Calculated properties

NbTaLi6O8 [P-1] by PBEsol (remark: doubtful: the cell and its end members may not have kept one structure) -> ΔH_mix relative to Li3TaO4 (C2/m) and Li3NbO4 (C2/m) 0.097 meV per atom